{"formula": "Ti-Ag-Cu compound Ti2AgCu", "sg": "P4mm", "xc": "PBE", "bulk modulus [GPa]": 123}
{"formula": "Cu3Au-type Ag3Au", "xc": "PET-OMAD-S (machine-learned potential)", "bulk modulus [GPa]": 123}
{"formula": "B20 manganese monosilicide", "xc": "r2SCAN", "density of states within about 0.2 eV of the Fermi level [states/eV per atom]": 0.366, "spin polarisation near the Fermi level [%]": -10.76, "largest spin moment on one atom [μB]": 2.172, "lab value": "ordered moment 0.4 μB (B20, for Mn, approximate, helical ordered state)"}
{"formula": "Br2 I1 Rb1 Sn1", "sg": "P4/mmm", "xc": "PBE+D3(BJ)", "volume [Å³/atom]": 42}